Simulation summary

crystal, symmetry, method, result
ordered TaGa0.5Al0.5, Cmmm, LDA, electronic density of states near the Fermi level (within about 0.2 eV) 0.416 states/eV per atom; mean Fermi speed 5.465 10⁵ m/s
ZrTaC2, P4/mmm, LDA, electronic density of states near the Fermi level (within about 0.2 eV) 0.294 states/eV per atom; mean Fermi speed 7.341 10⁵ m/s
Nb2ScNaO6, P4/mmm, PW91, electronic density of states near the Fermi level (within about 0.2 eV) 0.527 states/eV per atom
Ni2AsBr, P-6m2, WC, electronic density of states near the Fermi level (within about 0.2 eV) 0.591 states/eV per atom; mean Fermi speed 3.658 10⁵ m/s